First-principles data

## Cs₂GaF₅ in P4/mmm
r2SCAN results
valence-band separation Ev1 − Ev2: 0.19 eV

## BaIrCuZn in R3m, 193Ir Mössbauer spectrum
r2SCAN results
chemical isomer shift of Ir relative to iridium metal: 0.91 mm/s

## CaAuIn₂ in Cmcm
r2SCAN results
remark: metallic, and in good metals electrons carry most of the heat
electronic thermal conductivity from the Wiedemann–Franz law at 300 K: 48 W/m·K
Pugh's ratio B/G: 1.85
longitudinal acoustic velocity: 3.66 km s⁻¹
shear sound velocity: 2.05 km s⁻¹
vm: 2.28 km s⁻¹
Debye temperature θD: 237 K
minimum lattice thermal conductivity: 0.52 W/m·K

## Cu₂SeS₃ in Pm
r2SCAN results
average Bader charge of Cu: 0.64 e
average Bader charge of Se: -0.10 e
average Bader charge of S: -0.40 e

## K₃BeCl₅ in I4/mcm
r2SCAN+rVV10 shifted to the HSE06 gap results
n(0): 1.62
high-frequency dielectric constant: 2.63
refractive index at a wavelength of 589 nm: 1.64
birefringence in the long-wavelength limit: 0.002
birefringence Δn at 589 nm: 0.002
Abbe coefficient: 54

## KNaAgPS₄ in I4̄
r2SCAN results
conduction-band effective mass: 1.20 m₀

## CoAuSe₄ in P2/m
r2SCAN results
magnetic moment per atom: 0.0 μB per atom

## BaFeF6 in I4/mmm
r2SCAN+U results
splitting between the top valence band and the next same-spin band: 1.28 eV
splitting between the highest spin-up and highest spin-down valence states: 1.11 eV

## HfZr₂C₃ in P3̄m1
HSE06 results
theoretical Eg: 0.0 eV

## Li8PuO6 in R-3
r2SCAN+U results
magnetic polarization J: 0.32 T

## Au2CuAl in I-4m2
r2SCAN results
product of resistivity and electron mean free path along the least favourable axis: 15.6 ×10⁻¹⁶ Ω m²

## RhGa4Al in I4/mcm
r2SCAN results
PDOS(EF) of rhodium 4d orbitals per eV per atom of Rh: 0.31
PDOS(EF) of gallium 4s orbitals per eV per atom of Ga: 0.094
PDOS(EF) of gallium 4p orbitals per eV per atom of Ga: 0.38
PDOS(EF) of aluminum 3p orbitals per eV per atom of Al: 0.16

## Y₈AgGe₃Te₄ in R3̄m
r2SCAN+rVV10 results
ε″ (interband, 3 eV): 8.8
ε″ (interband, 5 eV): 9.2

## AgSeS in P2/m
r2SCAN results
average atomic basin volume of silver from Bader analysis: 18.7 Å^3
average atomic basin volume of selenium from Bader analysis: 26.4 Å^3
average atomic basin volume of sulfur from Bader analysis: 24.3 Å^3

## YCu4Co3O12 in Im-3
r2SCAN+U results
formation enthalpy: -1.2 eV atom⁻¹

## K₃CeU₂Se₆ in C2/m
r2SCAN+rVV10 shifted to the HSE06 gap results
principal refractive index at 589 nm (40° from b): 1.89
principal refractive index at 589 nm (40° from a): 1.89
refractive index n for 589 nm light polarised normal to (001): 2.27